Simulation summary

According to PBEsol, the (010) surface of CoPtNi [Imm2, #44] (5.4 Å slab) has an average DOS within approximately ±0.2 eV of the Fermi level of 1.377 states/eV per atom, a spin polarization near the Fermi level of -65.17 % and a largest local magnetic moment (spin contribution) of 1.991 Bohr magnetons.